## monoclinic CsZnAs [C2/m]
PET-MAD-S 1.6+D3(BJ) (machine-learned potential) results
average volume per atom: 31.6 Å³ per atom

## orthorhombic In₅P₂As₃ [Imm2]
OFR2 results
enthalpy of formation: -0.31 eV atom⁻¹